{"compound": "tetragonal Ta4W5", "space_group": "I4/mmm", "system": "substitutional Nb on the W site (Nb_W) (next to 8 W), 1 of 15 replaced", "method": "GGA-PBEsol", "density of states within about 0.4 eV of the Fermi level [states/eV per atom]": 0.712}
{"compound": "Hf4C3S", "space_group": "R-3m", "system": "neutral H interstitial, 32-atom cell", "method": "r²SCAN", "density of states within about 0.4 eV of the Fermi level [states/eV per atom]": 0.235}
{"compound": "Sr2Rh4BiSb3", "space_group": "C222", "method": "r²SCAN", "density of states within about 0.4 eV of the Fermi level [states/eV per atom]": 0.645}
{"compound": "Mo3Zn", "space_group": "Pm-3n", "system": "W substituting for Mo, 1 in 24", "method": "r²SCAN", "density of states within about 0.4 eV of the Fermi level [states/eV per atom]": 0.662}
{"compound": "cubic PdZn7", "space_group": "Fm-3m", "system": "substitutional In on the Zn site (In_Zn) (next to 12 Zn), 1 of 28 replaced", "method": "HSE", "density of states within about 0.4 eV of the Fermi level [states/eV per atom]": 0.249}
{"compound": "tetragonal LaAu2Ge2", "space_group": "P4/nmm", "method": "r²SCAN", "density of states within about 0.4 eV of the Fermi level [states/eV per atom]": 0.332}
{"compound": "Ca2Pt3Sn", "space_group": "R-3m", "system": "Fe substituting for Pt, 1 in 12", "method": "LDA", "density of states within about 0.4 eV of the Fermi level [states/eV per atom]": 0.535, "spin polarisation near the Fermi level [%]": -15.16, "net spin moment of the cell [μB]": 2.086, "largest spin moment on one atom [μB]": 2.208}
{"compound": "Ca2Ga2Al5", "space_group": "P4/mmm", "method": "HSE12s", "density of states within about 0.4 eV of the Fermi level [states/eV per atom]": 0.279}
{"compound": "tetragonal Pt8In", "space_group": "I4/mmm", "method": "AM05", "density of states within about 0.4 eV of the Fermi level [states/eV per atom]": 1.005}
{"compound": "HfZr2TaSe8", "space_group": "P2/m", "system": "Sb substituting for Se (site 3 of 4), 1 in 16", "method": "rVV10", "density of states within about 0.4 eV of the Fermi level [states/eV per atom]": 0.304}
{"compound": "hexagonal RuCo2Ni", "space_group": "P-6m2", "system": "substitutional Fe on the Ru site (Fe_Ru), 1 of 9 replaced", "method": "GGA-PBEsol", "density of states within about 0.4 eV of the Fermi level [states/eV per atom]": 1.265, "spin polarisation near the Fermi level [%]": -25.10, "largest spin moment on one atom [μB]": 1.775}
{"compound": "tetragonal CeMnSi", "space_group": "P4/nmm", "system": "neutral antisite Mn on the Si sublattice (Mn_Si), periodic cell with 24 atoms", "method": "GGA-PBEsol", "density of states within about 0.4 eV of the Fermi level [states/eV per atom]": 2.148}